Task: estimate the PBE0-D3(BJ)//ωB97X-D3(BJ) result for the fragmentation of BaI into barium and iodine atoms in the vapor phase (remark: not checked against measurements; the neutral has a lower form).
Answer: ΔE_diss(0 K) 3.41 eV

Q: What does CCSD(T)//ωB97X-D3(BJ) give for the gas-phase dissociation SnCl2(OH) → SnCl(OH) + Cl (remark: not checked against measurements)?
A: The ΔE_diss(0 K) is 1.70 eV.

Q: What does r2SCAN-D4//ωB97X-D3(BJ) give for the dissociation of CH₂FO into CH₂F and O in the gas phase (parent molecule: fluoromethoxy radical) (remark: not checked against measurements)?
A: The ΔE_diss(0 K) is 4.47 eV.

Task: estimate the ωB97M-V//ωB97X-D3(BJ) result for the gas-phase dissociation SnCl(NH2) → Sn(NH2) + Cl (remark: not checked against measurements).
Answer: ΔE_diss(0 K) 4.11 eV

Task: estimate the r2SCAN-D4//ωB97X-D3(BJ) result for the gas-phase dissociation BCl(OMe) → B(OMe) + Cl (remark: not checked against measurements).
Answer: ΔE_diss(0 K) 3.53 eV

Q: What does ωB97M-V//ωB97X-D3(BJ) give for the gas-phase dissociation BH(NEt2) → B(NEt2) + H (remark: not checked against measurements)?
A: The ΔE_diss(0 K) is 2.85 eV.

Task: estimate the B2GP-PLYP-D3(BJ)//ωB97X-D3(BJ) result for the gas-phase dissociation WOCl4(SMe2) → WCl4(SMe2) + O (remark: not checked against measurements).
Answer: ΔE_diss(0 K) 6.02 eV

Q: What does r2SCAN-D4//ωB97X-D3(BJ) give for the gas-phase dissociation BH2(NH3) → BH(NH3) + H (remark: not checked against measurements; a ground state's spin is unsure)?
A: The ΔE_diss(0 K) is 4.19 eV.

Task: estimate the B2GP-PLYP-D3(BJ)//ωB97X-D3(BJ) result for the gas-phase dissociation Ge(vinyl)4 → Ge(vinyl)3 + C2H3 (remark: not checked against measurements).
Answer: ΔE_diss(0 K) 3.70 eV

Q: What does PBE0-D3(BJ)//ωB97X-D3(BJ) give for the gas-phase dissociation SiF(OMe)2 → SiF(OMe) + OCH3 (remark: not checked against measurements)?
A: The ΔE_diss(0 K) is 2.76 eV.

Q: What does B2GP-PLYP-D3(BJ)//ωB97X-D3(BJ) give for the gas-phase dissociation Si(OMe)2(OiPr) → Si(OMe)2 + OiPr (remark: not checked against measurements)?
A: The ΔE_diss(0 K) is 2.95 eV.

Task: estimate the ωB97M-V//ωB97X-D3(BJ) result for the gas-phase dissociation PH2(OiPr) → PH2 + OiPr (remark: not checked against measurements).
Answer: ΔE_diss(0 K) 3.43 eV